A Fe interstitial (Fe(i)) in sapphire (Al2O3) (charge state +3, 1 unpaired electron) was studied in HSE06, where its Fe–O distance to the 6 nearest O neighbors equals 1.89 Å, its radial force constant k_r between Fe and each of its 6 nearest O neighbours equals 11.5 eV/Å², its Fe–Al distance to the 2 nearest Al neighbors equals 2.27 Å and its radial force constant k_r between Fe and each of its 2 nearest Al neighbours equals 10.4 eV/Å².

the reaction acac* → CH3C(CH)O* + CH3CO* on Al/Ru-terminated RuAl(110) (acac: acetylacetonate) was studied in optB88-vdW//rev-vdW-DF2 (remark: the same calculation in rev-vdW-DF2 missed its lab check), where its transition-state energy relative to the adsorbed reactant equals 0.77 eV.

Within r2SCAN, decohesion between adjacent (110) planes in Au (Fm-3m) (cut across the 1.46 Å interlayer gap) is found to have a normal traction T_n at rigid opening δ = 1.4 Å of 8.98 GPa, a normal traction T_n at rigid opening δ = 1.9 Å of 5.40 GPa, a normal traction T_n at rigid opening δ = 2.6 Å of 2.36 GPa and a normal traction T_n at rigid opening δ = 3.6 Å of 0.56 GPa.

The etch step (*Si)SiF3 + Br(g) → *Si• + SiBrF3(g) (Br• breaking the last Si-Si back bond; once the site has reacted with 2 F2) on Si(111) covered by 1 ML F (one per top Si atom) (in-plane supercell area: 1.15 nm2) was studied in HSE06-D3(BJ)//r2SCAN+rVV10 (remark: not checked against measurements; an adsorbed atom starts beneath the surface), where its ΔE_des of the gaseous product equals 0.40 eV.